DFT results

self-trapped holes (a peroxide at charge +2) in amorphous In-Ga-Zn oxide (In:Ga:Zn = 1:2:1), on atoms within a few Å of an O site at the top of the valence band, originally bonded to Zn at 1.89 Å, Zn at 1.92 Å, Zn at 1.94 Å, Fermi level at the conduction band minimum, against the perfect film by DD-PBE0 (remark: a learned potential made the glass; not checked against measurements, and a related check on crystals missed; a single hole may be bound too weakly; one site in one model) -> formation energy (charge +1) 3.15 eV
surface reaction CH3CC_ads → CH3C_ads + C_ads over Ru(10-11) by optB88-vdW//rev-vdW-DF2 (remark: not checked against measurements) -> reaction energy (each species adsorbed separately) -0.75 eV
HCHO/Ir(111) by detailed balance with unit sticking on optB88-vdW//rev-vdW-DF2 (remark: the same calculation in rev-vdW-DF2 missed its lab check on binding energies; some starts fell apart, so it may be short-lived) -> log10 of the desorption rate constant in s⁻¹ (200 °C) 7.5, log10 of the desorption rate constant in s⁻¹ (300 °C) 9.2, log10 of the desorption rate constant in s⁻¹ (400 °C) 10.4
amorphous InGaZnO4 (cooled at 3 K/ps), Zn atom (bonded to 4 O at 1.90 to 2.10 Å), defect-free, quenched sample 3 by LAK on r2SCAN geometries (remark: such values missed their lab check; a learned potential made the glass) -> quadrupole coupling C_Q of ⁶⁷Zn 25.5 MHz
gaseous SiH2(NMe2)2, name: bis(dimethylamino)silane by ωB97X-D3(BJ) -> Hirshfeld charge on the Si atom 0.38 e, Hirshfeld charge on each lone H on the central Si -0.09 e, Hirshfeld charge on each dimethylamido ligand -0.09 e
cobalt in P63/mmc, brittle cleavage along a (0001) sheet of Sc solutes occupying Co lattice sites, 4.78 Sc atoms/nm² (1 per 4 primitive surface cells), charge-neutral supercell, cleaved between atomic layers 1.98 Å apart, Sc on the relaxed cleavage surface by GGA-PBEsol -> work function (of the face with Sc) 3.4 eV
the gas-phase reaction SbH2(OtBu) → SbH2(OH) + Me2C=CH2 by PBE0-D3(BJ) -> magnitude of the transition state's imaginary frequency 1617 cm-1, C-H distance in the transition state (breaking bond) 1.322 Å, O-C distance in the transition state (breaking bond) 2.045 Å, O-H distance in the transition state (forming bond) 1.297 Å
HZO in Pc, vacant Zr site (VZr), spin-polarized, total moment 0 μB at charge state -2 and 1 μB at charge state -3, not the lowest-energy structure but a metastable one at charge state -3 by HSE06 hybrid DFT (remark: a lower electronic state was found; one charge is never the lowest (negative U); one vibration describes it poorly; the host also self-traps holes; such barriers missed their lab check, and real ones can be far lower) -> classical capture barrier from the configuration-coordinate curves (hole capture at charge -3) 0.39 eV
perovskite SrZrO3, (001) film at -2% biaxial strain, space group P21/m by r2SCAN+rVV10 (remark: not checked against measurements) -> effective coordination number of Zr 6, largest displacement of Zr from its ideal site 0.00 Å, largest displacement of O from its ideal site 0.50 Å
bare Mo(110), reaction MoO2Br2 → MoO2Br* + Br* at a full inhibitor layer of bis(dimethylamino)dimethylsilane (bound by SiMe2(NMe2)2 → SiC6H17N2* + ½ H2; 2.0 per nm²), less one molecule per cell,, 1.54 nm² cell, gas at 10 Pa by transition-state theory on r2SCAN+rVV10 (remark: not checked against measurements; an unconfirmed saddle; with estimated vibrations) -> Arrhenius activation energy of the reaction from the adsorbed state (400 °C) 0.49 eV, log10 of the prefactor of the reaction from the adsorbed state in s⁻¹ (400 °C) 13.2, log10 of the rate constant of the reaction from the adsorbed state in s⁻¹ (400 °C) 9.6, log10 of the forward rate per site in s⁻¹, ignoring the reverse reaction (400 °C) 4.1
Pt(111) surface, no adsorbates or surface termination groups, reaction HfCl4 → HfCl3* + Cl* (dissociative adsorption), 1.07 nm² simulation cell by rev-vdW-DF2//r2SCAN+rVV10 (remark: not checked against measurements; its electronic state is in doubt) -> adsorption energy before reaction (negative if bound) -1.53 eV, reaction energy (from the separated reactants to the product) -1.45 eV
layered hexagonal (held flat) GaN with Mg on 6.25% of the cation sites and compensating vacancies on 2.08% of the N sites, stress-free, one quasi-random Ga45Mg3N47 cell by DFT-LDA (remark: not checked against measurements) -> energy relative to the wurtzite phase 416.1 meV per formula unit